The (100) face of monoclinic Ag8Sn3 (#12) (thickness t = 13.6 Å) was studied in r²SCAN, where its density of states N(E) averaged over approximately E_F ± 0.2 eV equals 0.292 states/eV per atom.
Within HISS, the (110) surface of ZrCd (P4/nmm) (6.5 Å film) is found to have a density of states N(E) averaged over approximately E_F ± 0.2 eV of 0.999 states/eV per atom.
Within optB88-vdW, the (100) surface of BaAu (Pnma) (8.3 Å film) is found to have a density of states N(E) averaged over approximately E_F ± 0.2 eV of 0.753 states/eV per atom.
The (100) face of tetragonal BaBi2Mn2 (#139) (thickness t = 4.5 Å) was studied in HSE12 (remark: not the ground state), where its density of states N(E) averaged over approximately E_F ± 0.2 eV equals 0.190 states/eV per atom, its spin polarisation of the electronic states near the Fermi level equals 23.34 % and its largest atomic spin magnetic moment equals 4.576 μ_B.
Within LDA, tetragonal Fe2NiPt (#139) is found to have a density of states N(E) averaged over approximately E_F ± 0.2 eV of 0.705 states/eV per atom, an average electron speed at the Fermi level of 3.854 10⁵ m/s, a spin polarisation of the electronic states near the Fermi level of -33.22 % and a largest atomic spin magnetic moment of 2.658 μ_B.
The (10-10) face of hexagonal CoGa3La3Sn2 (#189) (thickness t = 19.2 Å) was studied in PBEsol, where its density of states N(E) averaged over approximately E_F ± 0.2 eV equals 0.632 states/eV per atom.
The (111) face of cubic GaTi3 (#221) (thickness t = 13.7 Å) was studied in SG4, where its density of states N(E) averaged over approximately E_F ± 0.2 eV equals 1.325 states/eV per atom.
monoclinic Nb2O3 (#15) was studied in HISS+SOC, where its density of states N(E) averaged over approximately E_F ± 0.2 eV equals 0.117 states/eV per atom.